AlPt6Zn8 (space group R-3, No. 148)
functional: LDA
remark: doubtful: it includes the strain energy of another functional's geometry
ΔHf: -0.37 eV/atom

Ca2GaGe4Zn3 (space group C222, No. 21)
functional: r2SCAN
mean density of states in a window of roughly ±0.4 eV centred on EF: 0.198 states/eV per atom

InS2Sc (space group R-3m, No. 166), Cd_In defect, 1 in 7
functional: PBEsol
remark: doubtful: the cell's symmetry or starting geometry may have kept it from a lower structure
substitution energy: 0.70 eV

S3Sc2Y(11-20) surface (space group P-3m1, No. 164), 3.7 Å film
functional: r2SCAN
E_vac − EF: 2.80 eV

Ba2Rh(10-10) surface (space group P-3m1, No. 164), 15.4 Å film
functional: r2SCAN
nearest-neighbor distance averaged over all atoms: 2.886 Å
z_max − z_min of the slab's atomic positions: 14.10 Å
shortest interatomic distance: 2.757 Å

CrCu2S4 (space group I-42m, No. 121), 2D form, 1 layer
functional: optB88-vdW
calculated lowest direct band-gap energy E_dir: 0.847 eV

Cu2SiSe3 (space group Cmc21), (100) surface, 17.2 Å film
functional: vdW-DF3-opt1
ionization potential: 4.99 eV

Ge2Ru2Sr (space group Fddd, No. 70)
functional: r2SCAN
cell volume per atom: 20.5 Å³ per atom